Computed values

According to r2SCAN+rVV10, C16H20Cu2MgN2O22 [P-1] has a single-crystal elastic constant C11 of 41.0 GPa, a single-crystal elastic constant C12 of 21.3 GPa, a single-crystal elastic constant C13 of 16.5 GPa, a single-crystal elastic constant C22 of 41.4 GPa, a single-crystal elastic constant C23 of 25.4 GPa and a single-crystal elastic constant C33 of 64.6 GPa.

At the r²SCAN level, MgZn4Se5 [P3m1] shows a single-crystal elastic constant C11 of 97.9 GPa, a single-crystal elastic constant C12 of 46.4 GPa, a single-crystal elastic constant C13 of 36.1 GPa, a single-crystal elastic constant C33 of 117 GPa, a single-crystal elastic constant C44 of 20.8 GPa and a single-crystal elastic constant C14 of -0.3 GPa.